r2SCAN+D3(BJ)-ATM predicts that post-perovskite MgGeO3 (Cmcm) (+2.25% uniaxial strain along [010]) has an E(ε) − E(0) of 4.742 meV/atom and a uniaxial stress (tension positive) of 7.471 GPa.
BEEF-vdW gives cooperite (platinum(II) sulfide) (+1.5% shear strain between [110] and [001]) an E(ε) − E(0) of 0.364 meV/atom and a shearing stress of 0.396 GPa.
TM predicts that ordered MgSe$_{0.4}$Te$_{0.6}$ (I-4m2) (-1.6% uniaxial strain along [001]) has an E(ε) − E(0) of 0.387 meV/atom and a uniaxial stress (tension positive) of -0.246 GPa.
DFT (PBEsol) predicts that Ge5Si (P3m1) (+0.8% uniaxial strain along [0001]) has an E(ε) − E(0) of 0.653 meV/atom and a uniaxial stress (tension positive) of 1.177 GPa.
r2SCAN+D3(BJ) gives RbTlCuAuI$_4$ (C2) (+0.5% uniaxial strain along [100]) an E(ε) − E(0) of 0.082 meV/atom and a uniaxial stress (tension positive) of 0.132 GPa.
Stillinger-Weber (force field) gives Cd$_2$HgSe$_3$ (Cc) (-0.75% biaxial strain in the (001) plane) an E(ε) − E(0) of 1.032 meV/atom and a mean in-plane stress (negative in compression) of -0.802 GPa.
DFT (PBEsol) gives Cd$_3$Zn$_4$Se$_7$ (R3m) (+2% biaxial strain in the (0001) plane, other dimensions held) an E(ε) − E(0) of 7.674 meV/atom and a mean in-plane stress (negative in compression) of 2.383 GPa.
optPBE-vdW predicts that LiNbO3-type MgTiO3 (R3c) (-1% biaxial strain in the (10-10) plane) has an E(ε) − E(0) of 2.025 meV/atom and a mean in-plane stress (negative in compression) of -2.968 GPa.
MACE-MPA-0 (machine-learned potential) gives CaBi$_2$O$_6$ (P-31m) (+1% biaxial strain in the (0001) plane, other dimensions held) an E(ε) − E(0) of 2.631 meV/atom and a mean in-plane stress (negative in compression) of 2.663 GPa.
PET-OMat-S+D3(BJ) (machine-learned potential) gives CuGa$_3$As$_2$Te$_2$ (P-4m2) (+1% biaxial strain in the (110) plane) an E(ε) − E(0) of 1.269 meV/atom and a mean in-plane stress (negative in compression) of 0.826 GPa.
optPBE-vdW predicts that zinc blende beryllium sulfide (-1% biaxial strain in the (111) plane) has an E(ε) − E(0) of 2.170 meV/atom and a mean in-plane stress (negative in compression) of -2.345 GPa.
PET-OMat-S (machine-learned potential) gives zinc blende gallium antimonide (F-43m) (+2% biaxial strain in the (001) plane, other dimensions held) an E(ε) − E(0) of 7.226 meV/atom and a mean in-plane stress (negative in compression) of 1.772 GPa.
r2SCAN meta-GGA gives Ge₅SSeTe₃ (Cm) (+2% biaxial strain in the (001) plane, other dimensions held) an E(ε) − E(0) of 4.649 meV/atom and a mean in-plane stress (negative in compression) of 1.363 GPa.
DFT (PBEsol) gives Hg4Zn3Se2Te5 (R3m) (+0.8% biaxial strain in the (11-20) plane) an E(ε) − E(0) of 0.844 meV/atom and a mean in-plane stress (negative in compression) of 0.590 GPa.
MACE-MPA-0+D3(BJ) (machine-learned potential) gives ZrSe$_2$Br$_2$ (C2/m) (-2.4% biaxial strain in the (001) plane) an E(ε) − E(0) of 8.422 meV/atom and a mean in-plane stress (negative in compression) of -2.113 GPa.
GFN1-xTB (tight binding) predicts that rock-salt TiC (Fm-3m) (+0.75% uniaxial strain along [001]) has an E(ε) − E(0) of 0.630 meV/atom and a uniaxial stress (tension positive) of 2.613 GPa.